DFT results

gas-phase reaction HfI4 + SiH(OSiH3)3 → HfHI3 + SiI(OSiH3)3, second reactant: a molecular model of a hydride; surface modeled: silica by ωB97X-D3(BJ) (remark: another of the model's groups binds in the highest saddle, which may lie too low) -> activation entropy at 298 K and 1 bar relative to the separated reactants on the singlet surface -207.5 J/(mol K), zero-point vibrational energy contribution to the enthalpy of activation from separated reactants along the singlet path 5.2 kJ/mol
gas-phase abstraction TaH3Cp2 + H → TaH2Cp2 + H2 by ωB97X-D3(BJ) -> molar activation entropy from infinitely separated reactants along the doublet reaction path at 1 bar and 298 K -79.8 J/(mol K), ZPE correction to the doublet barrier height measured from the isolated reactants 1.2 kJ/mol
gas-phase silylation reaction Ga(C2H5)3 + SiH4 → Ga(C2H5)2(SiH3) + C2H6 by ωB97X-D3(BJ) -> activation entropy at 298 K and 1 bar relative to the separated reactants on the singlet surface -138.5 J/(mol K), zero-point vibrational energy contribution to the enthalpy of activation from separated reactants along the singlet path 3.6 kJ/mol
gas-phase reaction Si(CH3)3(OCH3) + HOSiH2OSiH2OH → Si(CH3)3(OSiH2OSiH2OH) + CH3OH, second reactant: a molecular model of a pair of neighbouring silanols; surface modeled: silica by ωB97X-D3(BJ) -> activation entropy at 298 K and 1 bar relative to the separated reactants on the singlet surface -210.0 J/(mol K), zero-point vibrational energy contribution to the enthalpy of activation from separated reactants along the singlet path 4.6 kJ/mol
gas-phase reaction NH3 + SiH(OSiH3)3 → H2 + Si(NH2)(OSiH3)3, second reactant: a molecular model of a hydride; surface modeled: silica by ωB97X-D3(BJ) -> activation entropy at 298 K and 1 bar relative to the separated reactants on the singlet surface -164.2 J/(mol K), zero-point vibrational energy contribution to the enthalpy of activation from separated reactants along the singlet path -1.6 kJ/mol
gas-phase abstraction WH2Cp2 + CH3 → WHCp2 + CH4 by ωB97X-D3(BJ) -> molar activation entropy from infinitely separated reactants along the doublet reaction path at 1 bar and 298 K -115.3 J/(mol K), ZPE correction to the doublet barrier height measured from the isolated reactants 3.0 kJ/mol
the gas-phase protolysis Ir(EtCp)(cod) + HI → Ir(cod)I + EtCpH, EtCpH: 1-ethylcyclopentadiene, cod: 1,5-cyclooctadiene by ωB97X-D3(BJ) -> activation entropy at 298 K and 1 bar relative to the separated reactants on the singlet surface -153.8 J/(mol K), zero-point vibrational energy contribution to the enthalpy of activation from separated reactants along the singlet path 10.1 kJ/mol
gas-phase abstraction Ru(C2H5)Cp(CO)2 + H → Ru(C2H4)Cp(CO)2 + H2 by ωB97X-D3(BJ) -> molar activation entropy from infinitely separated reactants along the doublet reaction path at 1 bar and 298 K -95.1 J/(mol K), ZPE correction to the doublet barrier height measured from the isolated reactants -6.9 kJ/mol
gas-phase silylation reaction NbF5 + SiH2Cl2 → Nb(SiHCl2)F4 + HF by ωB97X-D3(BJ) -> activation entropy at 298 K and 1 bar relative to the separated reactants on the singlet surface -165.7 J/(mol K), zero-point vibrational energy contribution to the enthalpy of activation from separated reactants along the singlet path -2.8 kJ/mol
gas-phase reaction Si(CH3)2(N(CH3)2)2 + SiH3OH → Si(CH3)2(OSiH3)(N(CH3)2) + HN(CH3)2, second reactant: a molecular model of a lone silanol, in its smallest model; surface modeled: silica by ωB97X-D3(BJ) -> activation entropy at 298 K and 1 bar relative to the separated reactants on the singlet surface -189.5 J/(mol K), zero-point vibrational energy contribution to the enthalpy of activation from separated reactants along the singlet path 12.0 kJ/mol
gas-phase oxidative addition Pt(CH3)2(cod) + Si2H6 → Pt(SiH3)2(CH3)2(cod), cod: 1,5-cyclooctadiene by ωB97X-D3(BJ) -> activation entropy at 298 K and 1 bar relative to the separated reactants on the singlet surface -191.2 J/(mol K), zero-point vibrational energy contribution to the enthalpy of activation from separated reactants along the singlet path 11.8 kJ/mol
gas-phase reaction MoOF4 + cyclo[OSiH2OSiH2] → MoO(OSiH2OSiH2F)F3, second reactant: a molecular model of a siloxane ring of two Si; surface modeled: silica by ωB97X-D3(BJ) -> activation entropy at 298 K and 1 bar relative to the separated reactants on the singlet surface -165.0 J/(mol K), zero-point vibrational energy contribution to the enthalpy of activation from separated reactants along the singlet path 4.4 kJ/mol